DFT results

1. Fe2CoNi3 [P2/m]: optPBE-vdW total magnetic moment per atom 1.48 μB/atom
2. BiCrI6 [C2, monoclinic]: LDA total magnetic moment per atom 0.38 μB/atom
3. MgMnMo2O8 [P2, monoclinic], +1% biaxial strain in the (010) plane: mTASK total magnetic moment per atom 0.42 μB/atom
4. C12H16Cl2CuN4O2 [P-1]: HSE06+D3(BJ) total magnetic moment per atom 0.03 μB/atom
5. Mn2CoS2O4 [Cm, monoclinic]: r2SCAN+rVV10 total magnetic moment per atom 0.72 μB/atom
6. GdSH [P4/nmm, tetragonal]: HSE06 total magnetic moment per atom 2.33 μB/atom
7. KRhF6 [R-3], +2% biaxial strain in the (10-10) plane: PBEsol+SOC total magnetic moment per atom 0.25 μB/atom
8. NbMo2Se4Te2 [P-6m2], +1.6% uniaxial strain along [11-20]: TM total magnetic moment per atom 0.05 μB/atom